Computed values

Ga6PN3Sb2 (Cm) by r2SCAN+SOC (remark: doubtful: it includes the strain energy of another functional's geometry) => E_form -0.06 eV atom⁻¹